We ran PBE0-D3(BJ)//ωB97X-D3(BJ) on the gas-phase dissociation Rh(C5Me5)(cod) → Rh(C5Me5) + cod (cod: 1,5-cyclooctadiene) (remark: not checked against measurements) and found that its BDE(0 K) is 3.83 eV.
When HCl-treated amorphous HfO2 with 5.0 HCl/nm² adsorbed on a surface that started with 6.7 OH/nm² (surface area of 1.20 nm² per cell) is calculated with r2SCAN+rVV10 (remark: a rebuilt layer, which a real surface needn't reach; from a provisional projection; one patch of a glass that a learned potential made), the mean ICOHP of the intact Hf–O back bonds before modification, for surface Hf bonded to 1 Cl of the added atoms is -4.23 eV and the avg. ICOHP (Hf–O back bonds, intact), after modification, surface Hf bound to 1 added Cl is -4.26 eV.
We ran r2SCAN+rVV10//rev-vdW-DF2 on SiHCH3/CoSi2(111) (Si-terminated) (remark: the same calculation in rev-vdW-DF2 missed its lab check) and found that its energy of formation from CH4(g), SiH4(g) and H2(g) is -0.84 eV.
We ran optB88-vdW//r2SCAN+rVV10 on acetic acid adsorbed on bare platinum(111) (A = 1.07 nm² per cell) (remark: not checked against measurements; its electronic state is in doubt) and found that its molecular ΔE_ads (negative for binding) is -0.69 eV.
When the etch step (*Si)SiF3 + *Ge-F → *Si + *Ge + SiF4(g) (SiF4 leaving, with a neighbour's F; once the site has reacted with 2 F2; Ge in place of one of the site's Si neighbours) on Si(100)-(2×1) passivated with one F per dimer atom (two per dimer) (surface area of 1.18 nm² per cell) is calculated with r2SCAN+rVV10, the ΔE_ZPE for the activation barrier is -0.02 eV and the ΔZPE for the step to the separated products is -0.03 eV.
When substitutional Si on the Sc sublattice paired with a single Sc vacancy in ScSi (scandium monosilicide) (space group Cmcm, No. 63) is calculated with r2SCAN + transition-state theory with r2SCAN vibrations (remark: this method missed its lab check on diffusion in compounds; its lowest form is 2 × Sc vacancy plus Si interstitial; a lower path may exist), the log10(D_defect,c / cm² s⁻¹) at 300 °C is -18.0.
When the initial uptake of tetrakis(dimethylamido)zirconium after the inhibitor bis(dimethylamino)dimethylsilane (100 Pa; a layer with a one-molecule gap in each cell wherever it stays) on pristine Cu(111) against hydroxylated m-ZrO2(-111) carrying 4.5 μ-OH per nm² (precursor gas at 10 Pa) is calculated with transition-state theory on r2SCAN+rVV10 (no better than guessing on published processes) (remark: this method missed its lab check on sticking probabilities; first steps on ideal surfaces, not a film's selectivity; this approach missed its lab check on selectivity; uptake on Cu(111) may be too high), the log10 of the uptake selectivity for Cu(111) over ZrO2 (ratio of rates) at 150 °C is 0.0 and the log10 of the uptake selectivity for Cu(111) over ZrO2 (ratio of rates) at 250 °C is 0.0.
When Si-site Fe in β-silicon nitride (space group P6_3/m, No. 176) (charge +1, spin 5/2, about Cs symmetry, nucleus: Si with 4 N at 1.72 to 1.76 Å, 3.17 Å from the atom with the most spin) is calculated with HSE06 (remark: a state with opposed spins is lower; not HSE06's ground state; the isotropic part lacks core polarization), the isotropic ²⁹Si hyperfine parameter A_iso is 4.30 MHz and the anisotropic ²⁹Si hyperfine constant b (A∥ = a + 2b) is -0.45 MHz.
When Ru adatom on freestanding pristine h-BN monolayer, biaxially stretched by 4% (adsorption minimum, periodically repeated 72-atom sheet) is calculated with HSE06+rVV10 on r2SCAN+rVV10 geometries, the HOMO energy relative to the vacuum level on the atom's side is -4.99 eV and the LUMO energy relative to the vacuum level on the atom's side is -2.52 eV.
When the gas-phase ion-pair formation e⁻ + Ru(allyl)I(CO) → Ru(allyl)I⁻ + CO⁺ + e⁻ is calculated with ωB97M-V//ωB97X-D3(BJ) (remark: not checked against measurements), the thermodynamic threshold energy at 0 K is 14.08 eV.
We ran rev-vdW-DF2//r2SCAN+rVV10 on the reaction HF(g) → F(surface) + 1/2 H2(g) on NiAl(110) + 13.0 F/nm² (adsorbed on the bare surface) (surface area of 0.92 nm² per cell) (remark: r2SCAN+rVV10 missed its lab check; a rebuilt layer, which a real surface needn't reach) and found that its coverage-averaged reaction energy, 0 → this coverage is -1.56 eV.
We ran RPBE//r2SCAN+rVV10 on the ligand transfer O* + NbF5 → O-NbF4* + F*, which hands F to a top Mo atom (originally bonded to 6 O) on bare α-MoO3(010) (1.29 nm² cell) (remark: not checked against measurements; the slab may be too thin) and found that its adsorption energy of the unreacted molecule (negative = exothermic) is 0.26 eV, its energy of the product relative to the separated reactants is 1.29 eV and its ΔE_rxn (separated reactants → product, most favourable site found) is 0.95 eV.
We ran PBEsol on wurtzite ZnO containing 16.7 at.% magnesium relative to total cations ((0001) thin film, in-plane biaxial strain +2%, one Zn40Mg8O48 quasirandom supercell, homogeneous ferroelectric switching along the path through the planar h-BN-like configuration) and found that its spontaneous polarization Ps (half the switched charge along c) is 75.6 μC cm⁻².
When the reaction Ru(C2H5)Cp(CO)2* → Ru(CH3CH)Cp(CO)2* + H* on Ru(10-11) is calculated with optB88-vdW//rev-vdW-DF2 (remark: the same calculation in rev-vdW-DF2 missed its lab check), the activation barrier relative to the adsorbed reactant is 0.48 eV and the apparent activation barrier, referenced to the gas-phase reactant is -2.68 eV.
When the aqueous cleavage of the Hf-O bond of Hf(OH)3-OY(OH)2(H2O) (a cluster model of doped or mixed HfO2) by OH⁻ (hydrolytic pathway, 1 M etchant, 3 added explicit waters) is calculated with r2SCAN-D4/SMD//B3LYP-D4 (remark: this method missed its lab check; includes the metal's uptake of water; the metal may hold too few waters; forms with a further bridge, which can be much lower, were left out), the ΔG(separated reactants → reactant complex) at 25 °C is -117.8 kJ mol⁻¹, the free energy barrier to Hf–O bond breaking measured from the isolated reactants at 25 °C is -61.8 kJ mol⁻¹ and the Gibbs free energy change from the separated reactants to the product complex at 25 °C is -70.1 kJ mol⁻¹.
When the H-transfer step from adsorbed CH3N(C)CH2 to the Co(0001) surface, CH3N(C)CH2* → CH3N(C)CH* + H* is calculated with harmonic transition-state theory on optB88-vdW//rev-vdW-DF2 (remark: the same calculation in rev-vdW-DF2 missed its lab check on barriers), the 200 °C forward rate constant, log10(k/s⁻¹) is 8.4, the 300 °C forward rate constant, log10(k/s⁻¹) is 9.3, the 400 °C forward rate constant, log10(k/s⁻¹) is 9.9 and the log10 of the site-normalized backward rate constant in s⁻¹ at unit coverages, 300 °C is 8.7.